r²SCAN-D4//ωB97X-D3(BJ) predicts that the gas-phase ligand exchange SiH2Cl2 + Al(N(CH3)2)3 → SiHCl2N(CH3)2 + AlH(N(CH3)2)2 (remark: not checked against measurements; a lower saddle may exist) has an enthalpy of the singlet transition state for step 2 of 2 relative to the separated reactants at 298 K of -17.6 kJ/mol.